CsK$_{2}$At$_{3}$ in P-3m1, trigonal was studied in r²SCAN+rVV10, where its nearest neighbours (K–At) equals 3.61 Å and its nearest neighbours (Cs–At) equals 3.88 Å. Within r2SCAN, La2Pt4InSn3 in P-4m2 is found to have a nearest neighbours (Pt–Sn) of 2.60 Å, a nearest neighbours (Pt–In) of 2.70 Å and a nearest neighbours (La–Sn) of 3.49 Å. Within r2SCAN, PuHfF$_{7}$ (plutonium hafnium fluoride) in P2$_{1}$, monoclinic is found to have a nearest neighbours (Hf–F) of 1.99 Å and a nearest neighbours (Pu–F) of 2.28 Å. La2PtGe3 in Fmmm was studied in r2SCAN, where its nearest neighbours (Pt–Ge) equals 2.45 Å, its nearest neighbours (La–Ge) equals 3.30 Å and its nearest neighbours (La–Pt) equals 3.31 Å. Within r2SCAN, Ca2Ag2IrO6 in C2/m is found to have a nearest neighbours (Ir–O) of 1.89 Å, a nearest neighbours (Ag–O) of 2.07 Å and a nearest neighbours (Ca–O) of 2.32 Å. FrTbO$_{2}$ (francium terbium oxide) in P6$_{3}$/mmc, hexagonal was studied in r2SCAN, where its nearest neighbours (Tb–O) equals 2.35 Å and its nearest neighbours (Fr–O) equals 3.15 Å. tetragonal CsAuBr₂F in I4/mmm, no. 139 was studied in r²SCAN+rVV10, where its nearest neighbours (Au–F) equals 1.99 Å, its nearest neighbours (Au–Br) equals 2.50 Å and its nearest neighbours (Cs–Br) equals 3.67 Å. CsNaRuCl6 in C2 was studied in r²SCAN+rVV10, where its nearest neighbours (Ru–Cl) equals 2.33 Å, its nearest neighbours (Na–Cl) equals 2.73 Å and its nearest neighbours (Cs–Cl) equals 3.39 Å. the Nb-Ir-Ga compound Nb$_{12}$IrGa$_{3}$ in Pmmm, orthorhombic was studied in r2SCAN, where its nearest neighbours (Nb–Nb) equals 2.46 Å, its nearest neighbours (Nb–Ga) equals 2.85 Å and its nearest neighbours (Nb–Ir) equals 2.85 Å. KNaCuBr$_{4}$ (potassium sodium copper bromide) in P2$_{1}$/m, monoclinic was studied in r²SCAN+U+rVV10, where its nearest neighbours (Cu–Br) equals 2.35 Å, its nearest neighbours (Na–Br) equals 2.89 Å and its nearest neighbours (K–Br) equals 3.18 Å. Sr$_{5}$Ca$_{3}$Mn$_{5}$Ti$_{3}$O$_{24}$ in P1, triclinic was studied in r²SCAN+U, where its nearest neighbours (Mn–O) equals 1.87 Å, its nearest neighbours (Ti–O) equals 1.90 Å, its nearest neighbours (Ca–O) equals 2.40 Å and its nearest neighbours (Sr–O) equals 2.48 Å. Sr2Zn6In in P-3m1 was studied in r2SCAN, where its nearest neighbours (Zn–Zn) equals 2.57 Å, its nearest neighbours (Zn–In) equals 2.91 Å and its nearest neighbours (Sr–Zn) equals 3.25 Å. Cs$_{2}$SiBr$_{6}$ in Fm-3m, cubic was studied in r²SCAN+rVV10, where its nearest neighbours (Si–Br) equals 2.42 Å and its nearest neighbours (Cs–Br) equals 3.74 Å. the Ta-Nb-Ni-Pt compound TaNbNiPt in P4mm, tetragonal was studied in r2SCAN, where its nearest neighbours (Nb–Ni) equals 2.60 Å and its nearest neighbours (Ta–Pt) equals 2.69 Å. the Y-Ta-Al compound YTa$_{2}$Al$_{4}$ in I4/mmm, tetragonal was studied in r2SCAN, where its nearest neighbours (Al–Al) equals 2.66 Å, its nearest neighbours (Ta–Ta) equals 2.73 Å and its nearest neighbours (Y–Al) equals 2.97 Å. Within r2SCAN, MgNi2In in P63/mmc is found to have a nearest neighbours (Ni–Ni) of 2.39 Å, a nearest neighbours (Mg–Ni) of 2.57 Å and a nearest neighbours (Ni–In) of 2.59 Å. Within r2SCAN, PtPaO$_{5}$ (platinum protactinium oxide) in C2/c, monoclinic is found to have a nearest neighbours (Pt–O) of 1.94 Å and a nearest neighbours (Pa–O) of 2.04 Å. Within r2SCAN, the Mg-Pd-In compound Mg$_{5}$PdIn$_{2}$ in I4/mmm, tetragonal is found to have a nearest neighbours (Mg–Mg) of 2.94 Å, a nearest neighbours (Mg–Pd) of 2.94 Å and a nearest neighbours (In–In) of 3.07 Å. Within r2SCAN, Cs$_{3}$Sr$_{4}$F$_{12}$ (cesium strontium fluoride) in Im-3, cubic is found to have a nearest neighbours (Sr–F) of 2.40 Å and a nearest neighbours (Cs–F) of 3.15 Å. the Y-Ti-Au compound YTiAu$_{4}$ in P4/mmm, tetragonal was studied in r2SCAN, where its nearest neighbours (Au–Au) equals 2.76 Å, its nearest neighbours (Ti–Au) equals 2.83 Å and its nearest neighbours (Y–Au) equals 2.99 Å. Within r2SCAN, CaCrNpO$_{6}$ (calcium chromium neptunium oxide) in C2/c, monoclinic is found to have a nearest neighbours (Cr–O) of 1.80 Å, a nearest neighbours (Np–O) of 2.01 Å and a nearest neighbours (Ca–O) of 2.37 Å. C$_{8}$H$_{20}$F$_{6}$N$_{4}$O$_{6}$PRh$_{2}$ in P-1, triclinic was studied in r²SCAN+rVV10, where its nearest neighbours (H–O) equals 0.97 Å, its nearest neighbours (N–H) equals 1.01 Å, its nearest neighbours (H–C) equals 1.09 Å, its nearest neighbours (C–O) equals 1.28 Å, its nearest neighbours (P–F) equals 1.61 Å and its nearest neighbours (N–Rh) equals 1.97 Å. Nb$_{3}$V$_{5}$Ir$_{4}$B$_{8}$ (niobium vanadium iridium boride) in Pm, monoclinic was studied in r2SCAN, where its nearest neighbours (B–B) equals 1.76 Å, its nearest neighbours (Ir–B) equals 2.17 Å, its nearest neighbours (V–B) equals 2.26 Å and its nearest neighbours (Nb–B) equals 2.38 Å. (NH$_{4}$)$_{2}$Mn(H$_{2}$P$_{2}$O$_{7}$)$_{2}$·2H$_{2}$O in P-1, triclinic was studied in r²SCAN+U+rVV10, where its nearest neighbours (H–O) equals 0.98 Å, its nearest neighbours (N–H) equals 1.03 Å, its nearest neighbours (P–O) equals 1.50 Å and its nearest neighbours (Mn–O) equals 2.15 Å.